Computed values

| Formula | Symmetry | System | Method | Remark | Result |
|---|---|---|---|---|---|
| tungsten disilicide (WSi2) | I4/mmm | O substituting for Si at the (110) stacking fault, with a shift of 1/4[1-11] | DFT-r2SCAN | not checked against measurements; the reference site may not be converged; a lower structure may be missing | segregation energy (on the site nearest the fault plane, negative if bound) -0.648 eV |
| zinc(II) oxide (ZnO) | P63mc | O-site F at an IDB* on the (10-10) plane, charge +1 | PBEsol on r2SCAN geometries | not checked against measurements | segregation energy (on the site nearest the fault plane, negative if bound) -0.150 eV |
| aluminum arsenide (AlAs) | F-43m | P_As at the (111) intrinsic stacking fault, charge 0 | HSE06 on r2SCAN geometries | not checked against measurements | segregation energy (on the site nearest the fault plane, negative if bound) 0.004 eV; segregation energy (on the lowest site near the fault, negative if bound) 0.001 eV |
| copper (Cu) | Fm-3m | Fe_Cu at the (111) extrinsic stacking fault | RPBE on r2SCAN geometries | not checked against measurements | segregation energy (on the site nearest the fault plane, negative if bound) -0.001 eV |
| Ru | P63/mmc | Os on Ru's site at the coherent twin boundary on (10-12) | DFT-r2SCAN | not checked against measurements | segregation energy (on the tighter site in the fault plane, negative if bound) 0.014 eV |
| molybdenum (Mo) | Im-3m | Li substituting for Mo at the unstable stacking fault for 1/2[1-11] slip on (110) | RPBE on r2SCAN geometries | not checked against measurements | segregation energy (on the site nearest the fault plane, negative if bound) -0.397 eV |
| indium(III) nitride (InN) | P63mc | In-site B at an IDB* on the (10-10) plane, charge 0 | DFT-r2SCAN | not checked against measurements | segregation energy (on the site nearest the fault plane, negative if bound) -0.222 eV |
| silicon carbide (SiC) | F-43m | Al_Si at the (111) intrinsic stacking fault, charge -1 | r2SCAN (VASP) | not checked against measurements; uncertain by about 0.01 eV from the potential step across the fault | segregation energy (on the site nearest the fault plane, negative if bound, from the side of the polar fault on which the guest's energy is lower) 0.040 eV; segregation energy (on the lowest site near the fault, negative if bound, from the side of the polar fault on which the guest's energy is lower) -0.029 eV |